We ran PET-OMat-S (machine-learned potential) on a neutral Al-on-Sb antisite (site 2 of 3) in Ga6AlAs4Sb3 [Cm] (42-atom cell, from the pure elements) and found that its defect formation energy is 1.22 eV.
We ran PET-OMat-S (machine-learned potential) on a neutral barium vacancy in BaAuZn2Ge [I4mm, No. 107] (25-atom supercell, elemental reference states) and found that its defect formation energy is 2.79 eV.